Relaxed structures from a DFT study of a vacancy of W in free-standing monolayer WSSe (Janus 2H)

They can include metastable forms and reference structures, such as a clean host or a free molecule. Learned potentials proposed many of the starting structures, and made any amorphous part.

A slab (S36Se36W35, charge +2, net moment 2 μB), relaxed in rev-vdW-DF2:
107
Lattice="19.4273 0 0 -9.7137 16.8245 0 0 0 19" pbc="T T F"
Se -3.244 7.475 7.847
Se 0 7.479 7.842
Se 3.244 7.474 7.848
Se -4.863 10.278 7.848
Se -1.621 10.281 7.833
Se 1.621 10.281 7.832
Se 4.863 10.278 7.848
Se -3.238 13.085 7.844
Se -0.001 13.088 7.832
Se 3.237 13.085 7.841
Se -1.619 15.897 7.848
Se 1.618 15.897 7.846
Se 3.207 1.851 7.943
Se 6.465 1.876 7.875
Se 9.713 1.879 7.854
Se 12.962 1.877 7.872
Se 16.219 1.853 7.941
Se -1.618 4.679 7.868
Se 1.618 4.678 7.869
Se 4.856 4.661 7.875
Se 8.094 4.674 7.862
Se 11.332 4.674 7.861
Se 14.57 4.662 7.873
Se 6.483 7.474 7.855
Se 9.713 7.478 7.862
Se 12.943 7.474 7.854
Se 8.106 10.288 7.875
Se 11.322 10.288 7.875
Se -6.472 13.084 7.871
Se 6.472 13.084 7.869
Se 9.714 13.121 7.943
Se -4.854 15.887 7.87
Se 4.853 15.887 7.867
Se -0.001 1.849 7.977
Se -8.109 15.898 7.978
Se 8.113 15.901 7.976
W 0 11.217 9.548
W 6.49 0.005 9.583
W 9.714 0.004 9.565
W 12.937 0.005 9.58
W 4.852 2.801 9.611
W 8.097 2.805 9.58
W 11.33 2.805 9.579
W 14.574 2.803 9.609
W 0 5.627 9.577
W 3.248 5.618 9.583
W 6.477 5.61 9.581
W 9.714 5.608 9.578
W 12.95 5.61 9.58
W 16.178 5.619 9.582
W -1.62 8.419 9.557
W 1.62 8.419 9.557
W 4.86 8.41 9.566
W 8.094 8.41 9.581
W 11.333 8.41 9.581
W 14.567 8.41 9.566
W -3.233 11.212 9.558
W 3.233 11.213 9.557
W 6.473 11.202 9.582
W 9.714 11.221 9.611
W 12.955 11.201 9.584
W -4.841 14.011 9.579
W -1.613 14.019 9.558
W 1.613 14.019 9.556
W 4.84 14.012 9.576
W -1.609 2.87 9.652
W 1.607 2.868 9.653
W -8.033 13.997 9.655
W 8.033 13.999 9.653
W -6.424 16.783 9.655
W 6.425 16.783 9.651
S -0.002 1.912 11.104
S 6.492 1.869 11.136
S 9.714 1.867 11.119
S 12.935 1.869 11.134
S -1.626 4.747 11.148
S 4.864 4.688 11.136
S 8.098 4.676 11.122
S 11.33 4.675 11.122
S 14.562 4.688 11.135
S -3.238 7.496 11.112
S 0 7.504 11.108
S 3.237 7.496 11.112
S 6.474 7.479 11.121
S 9.714 7.474 11.123
S 12.953 7.478 11.12
S -4.841 10.272 11.113
S -1.613 10.285 11.098
S 1.613 10.285 11.098
S 4.841 10.273 11.112
S 8.086 10.268 11.137
S 11.341 10.267 11.137
S 6.415 13.044 11.149
S -3.214 13.073 11.109
S 0.001 13.08 11.098
S 3.215 13.073 11.107
S -8.062 15.871 11.101
S -1.602 15.881 11.112
S 1.604 15.881 11.11
S 4.789 15.859 11.147
S 8.057 15.87 11.104
S 3.229 1.865 11.168
S 16.196 1.866 11.166
S 1.625 4.746 11.15
S -6.416 13.042 11.151
S 9.713 13.095 11.168
S -4.789 15.86 11.151
